First-principles data

| Compound | Symmetry | Theory | Remark | Excess enthalpy over a mechanical mixture of P1 In2SnS5 and P1 In2SnTe5 [meV/atom] |
|---|---|---|---|---|
| In2SnTe3S2 | P1 | r2SCAN meta-GGA | doubtful: the cell and its end members may not have kept one structure | 17.25 |
| triclinic SnIn2Te2S3 | #1 | B1WC | doubtful: it includes the strain energy of another functional's geometry | 19.74 |